Computed values

[Fe(NO3)2(H2O)4]⁺ dissolved in water, octahedral, sextet, ligand bound by 2 O; ligand, in any protonation state: nitrate | B3LYP-D4/C-PCM with 12 explicit outer waters | mean iron–ligand oxygen bond length: 2.066 Å | average Fe–OH₂ bond length: 2.021 Å | no. of H-bonds donated to outer H₂O: 7 | no. of H-bonds accepted from outer H₂O: 4
[Fe(NO3)(OH)(H2O)4]⁺ dissolved in water, octahedral, sextet, ligand bound by 1 O; ligand, in any protonation state: nitrate | B3LYP-D4/C-PCM with 12 explicit outer waters | mean iron–ligand oxygen bond length: 2.143 Å | average Fe–O distance to the hydroxo ligands: 1.869 Å | average Fe–OH₂ bond length: 2.082 Å | no. of H-bonds donated to outer H₂O: 8 | no. of H-bonds accepted from outer H₂O: 3